| compound | symmetry | system | method | density of states within about 0.4 eV of the Fermi level [states/eV per atom] | energy relative to the unstrained cell [meV/atom] | mean in-plane stress, positive in tension [GPa] |
|---|---|---|---|---|---|---|
| Nb₅N₆ | No. 193 | +3% equibiaxial strain in (0001), other strain components zero | r2SCAN | 0.332 | 39.62 | 18.09 |